[PBEsol on HSE06 geometries] In1 P1, (P_In + P_In) complex, charge +1, spin 1/2, about C1 symmetry (remark: this charge is never the stable one): net unpaired spin on all indium atoms combined = 0.20 electrons, net unpaired spin on all phosphorus atoms combined = 0.80 electrons